First-principles data

| compound | symmetry | theory | imaginary part of the interband dielectric function at 0.5 eV | imaginary part of the interband dielectric function at 0.75 eV | imaginary part of the interband dielectric function at 1 eV | imaginary part of the interband dielectric function at 1.25 eV | imaginary part of the interband dielectric function at 1.5 eV | imaginary part of the interband dielectric function at 2 eV |
|---|---|---|---|---|---|---|---|---|
| NdNiSn | #62 | r²SCAN | 36 | 23 | 24 | 21 | 17 | 14 |
| Sr8P5Te | #82 | r2SCAN+rVV10 | 11 | 6.3 | 1.6 | 0.49 | 0.27 | 0.06 |